Calculated properties

Within PET-MAD-S 1.6 (machine-learned potential), GaAl2P3 (I-4m2) is found to have an elastic stiffness c44 of 62.45 GPa. Within DFT-r2SCAN, ZrN (No. 225) (in the TiN lattice) is found to have an elastic stiffness c44 of 130.1 GPa, a Poisson's ratio from the Hill-averaged bulk and shear moduli of 0.327, a longitudinal sound speed in the polycrystalline material of 10.38 km/s, an aggregate shear-wave velocity V_S of 5.261 km/s and a Debye temperature from elastic wave velocities of 828.4 K. Experimentally, unstrained ZrN (B1, Fm-3m) has a Debye temperature of 515 K (calorimetric, computed per mole of metal atoms, not per mole of all atoms, low-temperature specific heat). rock-salt ScSb was studied in DFT (LDA), where its elastic stiffness c44 equals 24.50 GPa, its Poisson's ratio from the Hill-averaged bulk and shear moduli equals 0.279, its longitudinal sound speed in the polycrystalline material equals 4.742 km/s, its aggregate shear-wave velocity V_S equals 2.626 km/s and its Debye temperature from elastic wave velocities equals 303.8 K. CoCu4 (R-3m) was studied in PET-OMat-S (machine-learned potential), where its elastic stiffness c44 equals 47.10 GPa, its Poisson's ratio from the Hill-averaged bulk and shear moduli equals 0.334, its longitudinal sound speed in the polycrystalline material equals 5.031 km/s, its aggregate shear-wave velocity V_S equals 2.514 km/s and its Debye temperature from elastic wave velocities equals 371.0 K. ZrSeS (No. 164) was studied in PBE+D3(BJ), where its elastic stiffness c44 equals 13.56 GPa and its Poisson's ratio from the Hill-averaged bulk and shear moduli equals 0.213. Within PET-MAD-S 1.6 (machine-learned potential), Ba2TiO4 (I4/mmm) (on the lattice of Ba2HfO4) is found to have an elastic stiffness c44 of 47.54 GPa. Within PET-OMAD-S (machine-learned potential), LaIn2N3 (P-3m1) is found to have an elastic stiffness c44 of 74.23 GPa. La2Co2I (P-6m2) was studied in PET-OMat-S (machine-learned potential), where its elastic stiffness c44 equals 19.07 GPa, its Poisson's ratio from the Hill-averaged bulk and shear moduli equals 0.290, its longitudinal sound speed in the polycrystalline material equals 3.521 km/s, its aggregate shear-wave velocity V_S equals 1.914 km/s and its Debye temperature from elastic wave velocities equals 215.5 K. rutile SnO2 (No. 136) (initial structure: rutile) was studied in DFT-PBEsol, where its elastic stiffness c44 equals 90.10 GPa. In the lab, SnO2 (P42/mnm) shows a C44 of 103.1 GPa (cassiterite (rutile structure), 298 K). Within MACE-MPA-0 (machine-learned potential), geikielite (MgTiO3) (No. 148) is found to have an elastic stiffness c44 of 72.83 GPa. CaMgHf2P4 (No. 123) was studied in MACE-MPA-0 (machine-learned potential), where its elastic stiffness c44 equals 43.71 GPa, its Poisson's ratio from the Hill-averaged bulk and shear moduli equals 0.245, its longitudinal sound speed in the polycrystalline material equals 5.430 km/s, its aggregate shear-wave velocity V_S equals 3.157 km/s and its Debye temperature from elastic wave velocities equals 389.2 K. Within MACE-MPA-0 (machine-learned potential), YLuAl2O6 (No. 146) is found to have an elastic stiffness c44 of 97.86 GPa, a Poisson's ratio from the Hill-averaged bulk and shear moduli of 0.232, a longitudinal sound speed in the polycrystalline material of 6.310 km/s, an aggregate shear-wave velocity V_S of 3.728 km/s and a Debye temperature from elastic wave velocities of 566.0 K. CoAl2B6 (No. 166) was studied in MACE-MPA-0 (machine-learned potential) (remark: not the ground state), where its elastic stiffness c44 equals 19.79 GPa and its Poisson's ratio from the Hill-averaged bulk and shear moduli equals 0.382. Lu2ZnS4 (No. 227) (in the Lu2CdS4 lattice) was studied in DFT-PBE, where its elastic stiffness c44 equals 33.43 GPa, its Poisson's ratio from the Hill-averaged bulk and shear moduli equals 0.241, its longitudinal sound speed in the polycrystalline material equals 4.129 km/s, its aggregate shear-wave velocity V_S equals 2.411 km/s and its Debye temperature from elastic wave velocities equals 274.1 K. PtGa2 (Fm-3m) (on the lattice of PtSn2) was studied in DFT-PBE, where its elastic stiffness c44 equals 6.89 GPa. Within MACE-MPA-0+D3(BJ) (machine-learned potential), ordered AlTe0.5Se0.5 (No. 160) is found to have an elastic stiffness c44 of 11.89 GPa and a Poisson's ratio from the Hill-averaged bulk and shear moduli of 0.268.